formula & case & theory & remark & initial-state O 1s binding energy relative to the average for oxygen in the defect-free film [eV] & ΔE$_B$(O 1s, initial state) with respect to the same site in the defect-free cell [eV] \\
\hline
amorphous InGaZnO$_4$ with a low mass density of 4.75 g cm⁻³ & O atom (neighbours Ga at 1.83 Å (which has 4 O), Zn at 1.98 Å (4 O), In at 2.18 Å (3 O); 3.72 Å from the defect) at an O vacancy (charge 0; the missing O was bonded to 3 In; nearest metals In at 1.9 Å, In at 2.0 Å, In at 3.0 Å, Zn at 3.3 Å and In at 3.6 Å) & DFT-r2SCAN & not checked against measurements; a learned potential made the glass; with the core hole its sign may differ & -0.35 & -0.26 \\